Simulation summary

With r²SCAN, we obtain for an ordered alloy with Be on 1 of 8 Ga sites in GaAs (F-43m) (neutral Ga7BeAs8 cell of symmetry F-43m, in shear on (111) along [11-2], other stresses relaxed) a Be-As bond length (most elongated bond of this type) under a shear strain of 38.5% of 2.454 Å, a Be-As bond length (most elongated bond of this type) under a shear strain of 42% of 2.484 Å and a Be-As bond length (most elongated bond of this type) under a shear strain of 45.5% of 2.513 Å.